Computed values

Q: What does HSE06 on r²SCAN+rVV10 geometries give for beryllium-doped HfO₂, monoclinic P21/c polymorph, 3.12% cation-site substitution, 1.56% of O sites vacant as compensation (εxx = εyy = -2% referred to the polar phase's (001) plane, this phase's own lowest-energy orientation, one SQS realization, Hf₃₁BeO₆₃) (remark: not checked against measurements)?
A: The calculated E_gap (counting any defect levels) is 5.41 eV.

Task: estimate the HSE06 on r²SCAN+rVV10 geometries result for P42/nmc tetragonal HfO₂:(Y,H), Y on 3.12% of cation sites, H on 1.56% of anion sites (fully relaxed Hf₃₁YO₆₃H supercell, one special quasi-random structure) (remark: not checked against measurements).
Answer: calculated E_gap (counting any defect levels) 6.14 eV

Q: What does HSE06 on r²SCAN+rVV10 geometries give for rock salt Zn0.67Mg0.33O with Si on 4.17% of the cation sites and compensating vacancies on 4.17% of the cation sites (stress-free, one quasi-random Zn28Mg16Si2O48 cell) (remark: this method missed its lab check)?
A: The calculated E_gap (counting any defect levels) is 3.72 eV.

Task: estimate the HSE06 on r²SCAN+rVV10 geometries result for AlN (wurtzite), Mg content 8.33% and Hf content 8.33% of cation sites ((0001) film, in-plane biaxial strain -1%, a single quasi-random Al₄₀Mg₄Hf₄N₄₈ configuration, best (lowest) unconstrained path found for reversing P in 48 f.u.).
Answer: calculated E_gap (at the transition state) 3.53 eV

Task: estimate the LDA result for antipolar orthorhombic Pbca ZrO₂ with cation fractions of 6.25% magnesium and 6.25% molybdenum (fully relaxed Zr₂₈Mg₂Mo₂O₆₄ supercell, one special quasi-random structure) (remark: not checked against measurements).
Answer: calculated E_gap (counting any defect levels) 2.00 eV

Q: What does HSE06 on r²SCAN+rVV10 geometries give for polar orthorhombic (Pca21) HfO₂ with Si on 3.12% of the cation sites and Sn on 3.12% of the cation sites (zero stress, single Hf₃₀SiSnO₆₄ SQS, homogeneous polarization switching via Pbcm, O ions crossing the cation planes)?
A: The calculated E_gap (at the transition state) is 5.36 eV.

Q: What does LDA give for a 3-layer stack of α-In2Se3-type Ga2Se3 (fourfold side up) in AcBbA BaCcB CbAaC stacking (sites lettered from the bottom, anions in capitals) (remark: not checked against measurements; rough, as the gap is nearly or fully closed; a negative gap means that bands overlap)?
A: The calculated E_gap is -0.02 eV.

Q: What does HSE06 on r²SCAN+rVV10 geometries give for polar orthorhombic (Pca21) Hf0.25Zr0.75O2 with La on 12.5% of the cation sites and compensating vacancies on 3.12% of the O sites (stress-free, one quasi-random Zr21Hf7La4O62 cell) (remark: not checked against measurements; the polar phase is strongly distorted)?
A: The calculated E_gap (counting any defect levels) is 5.16 eV.

Task: estimate the HSE06 on r²SCAN+rVV10 geometries result for P42/nmc-phase ZrO₂ whose cation sites are 18.8% Pr and whose O sites are 4.69% vacant, the vacancies compensating the dopant (fully relaxed Zr₂₆Pr₆O₆₁ supercell, one special quasi-random structure) (remark: not checked against measurements; the tetragonal cell is distorted, and is tetragonal only on average; nearer to cubic than to tetragonal; 4f levels left out).
Answer: calculated E_gap (counting any defect levels) 5.23 eV

Task: estimate the PBEsol result for antipolar orthorhombic Pbca ZrO₂ with a lanthanum cation fraction of 12.5% and a compensating oxygen-vacancy concentration of 3.12% of O sites (εxx = εyy = 0% referred to the polar phase's (001) plane, this phase's own lowest-energy orientation, one SQS realization, Zr₂₈La₄O₆₂) (remark: not checked against measurements).
Answer: calculated E_gap (counting any defect levels) 3.57 eV

Task: estimate the optB86b-vdW result for a bilayer of GaSe-type GaInSe2 (Se-Ga-In-Se from the bottom) in AbbA CbbC stacking (stacking listed bottom to top, anions in uppercase) (remark: not checked against measurements).
Answer: calculated E_gap 0.98 eV

Q: What does r²SCAN+rVV10 give for antipolar orthorhombic Pbca HfO₂ with cation fractions of 3.12% magnesium and 6.25% tantalum (fully relaxed Hf₂₉Ta₂MgO₆₄ supercell, one special quasi-random structure) (remark: not checked against measurements)?
A: The calculated E_gap (counting any defect levels) is 4.21 eV.

Q: What does HSE06 on r²SCAN+rVV10 geometries give for GaN (wurtzite), Be content 25% and Ge content 25% of cation sites (σ = 0, Ga₂₄Be₁₂Ge₁₂N₄₈ SQS (one configuration), lowest path found for P reversal of 48 f.u., no constraint on the path)?
A: The calculated E_gap (at the transition state) is 3.12 eV.

Q: What does LDA give for a pair of parallel-oriented WGe₂N₄ septuple layers stacked AbBcBbA BcCaCcB from bottom to top (stacking listed bottom to top, anions in uppercase) (remark: not checked against measurements)?
A: The calculated E_gap is 1.11 eV.

Task: estimate the HSE06 on r²SCAN+rVV10 geometries result for AlN (wurtzite), Li content 8.33% and V content 8.33% of cation sites (σ = 0, Al₄₀Li₄V₄N₄₈ SQS (one configuration), lowest path found for P reversal of 48 f.u., no constraint on the path) (remark: a structure wasn't relaxed in its final electronic state; a structure has almost no gap, so the k-mesh may be too coarse; an electronic state is unsure).
Answer: calculated E_gap (at the transition state) 0.62 eV

Q: What does LDA give for polar orthorhombic (Pca21) ZrO2 with Ti on 12.5% of the cation sites (clamped to the polar phase's (001) plane at +2% biaxial strain, in its own lowest orientation, one quasi-random Zr28Ti4O64 cell) (remark: not checked against measurements)?
A: The calculated E_gap (counting any defect levels) is 3.00 eV.